unsupported 6-cation-layer (001) slab cleaved from ferroelectric o-ZrO2 (Pca21), c as the polar axis, biaxial strain of +3%, OH⁻/H⁺ adsorbed on the positive/negative polar surfaces, 1 each per 28 Å²
functional: r2SCAN+rVV10
remark: not checked against measurements
mean bond length in cation layer 1 (counted from the polarization's positive face): 2.104 Å
mean bond length in cation layer 2 (counted from the polarization's positive face): 2.177 Å
mean bond length in cation layer 3 (counted from the polarization's positive face): 2.170 Å
mean bond length in cation layer 4 (counted from the polarization's positive face): 2.170 Å
mean bond length in cation layer 5 (counted from the polarization's positive face): 2.146 Å
mean bond length in cation layer 6 (counted from the polarization's positive face): 2.124 Å

freestanding (111)-oriented monoclinic Hf0.5Zr0.5O2 (P21/c) thin film with a thickness of 5 cation layers, Hf and Zr occupying alternate planes, -1.5% equibiaxial strain, adsorbate-free
functional: r2SCAN+rVV10
remark: not checked against measurements
mean bond length in cation layer 1 (counted from the face with the higher vacuum level): 2.098 Å
mean bond length in cation layer 2 (counted from the face with the higher vacuum level): 2.120 Å
mean bond length in cation layer 3 (counted from the face with the higher vacuum level): 2.122 Å
mean bond length in cation layer 4 (counted from the face with the higher vacuum level): 2.120 Å
mean bond length in cation layer 5 (counted from the face with the higher vacuum level): 2.101 Å

a free-standing (010) film of 6 cation layers cut from monoclinic (P21/c) HfO2, with 1 NH3 taken up on each face per 26 Å² cell
functional: r2SCAN+rVV10
remark: not checked against measurements
mean bond length in cation layer 1 (counted from the surface, mean of both faces): 2.127 Å
mean bond length in cation layer 2 (counted from the surface, mean of both faces): 2.124 Å
mean bond length in cation layer 3 (counted from the surface, mean of both faces): 2.127 Å

unsupported (100) slab of rutile TiO2 (space group P42/mnm) containing 2 cation layers, clean surface
functional: r2SCAN+rVV10
remark: not checked against measurements; the film left that phase as it relaxed, and what it became depends on the search
mean bond length in cation layer 1 (counted from the surface, mean of both faces): 1.869 Å

unsupported (0001) nanosheet of 6 cation layers taken from the wurtzite polymorph of GaN (P6_3mc), 2×2 lateral cell of 35 Å², positive face decorated with OH⁻ and negative face with H⁺, 3 per face per cell
functional: r2SCAN+rVV10
remark: not checked against measurements
mean bond length in cation layer 1 (counted from the polarization's positive face): 1.941 Å
mean bond length in cation layer 2 (counted from the polarization's positive face): 1.950 Å
mean bond length in cation layer 3 (counted from the polarization's positive face): 1.948 Å
mean bond length in cation layer 4 (counted from the polarization's positive face): 1.948 Å
mean bond length in cation layer 5 (counted from the polarization's positive face): 1.949 Å
mean bond length in cation layer 6 (counted from the polarization's positive face): 1.937 Å

a free-standing (0001) film of 4 cation layers cut from wurtzite (P63mc) ZnO, 2×2 cell, with 2 × (OH⁻ added on the positive face and H⁺ added on the negative face) per 36 Å² cell
functional: r2SCAN+rVV10
remark: not checked against measurements
mean bond length in cation layer 1 (counted from the polarization's positive face): 2.030 Å
mean bond length in cation layer 2 (counted from the polarization's positive face): 1.974 Å
mean bond length in cation layer 3 (counted from the polarization's positive face): 1.972 Å
mean bond length in cation layer 4 (counted from the polarization's positive face): 1.956 Å

unsupported (10-10) nanosheet of 6 cation layers taken from the wurtzite polymorph of AlN (P6_3mc), uncapped, lattice free to relax in plane, pre-relaxation areas
functional: r2SCAN+rVV10
remark: not checked against measurements
mean bond length in cation layer 1 (counted from the surface, mean of both faces): 1.845 Å
mean bond length in cation layer 2 (counted from the surface, mean of both faces): 1.893 Å
mean bond length in cation layer 3 (counted from the surface, mean of both faces): 1.892 Å